First-principles data

Calculations on the reaction HBr(g) → HBr(surface, split or whole) on HBr-treated Al2O3(0001) (alpha phase, bare before treatment, 2.9 molecules adsorbed per nm²) (surface area of 1.37 nm² per cell) with HSE06//r²SCAN+rVV10 (remark: not checked against measurements) yield a ΔEr averaged over coverage from 0 to this value of -1.95 eV and an average reaction energy from 0.7 per nm² to this coverage of -1.92 eV.